compound	space group	case	functional	ΔE$_{sub}$ [eV]
L12 Ni$_{3}$Fe	No. 221	substitutional Pd on the Fe site, 1 in 8	GGA-PBEsol	0.51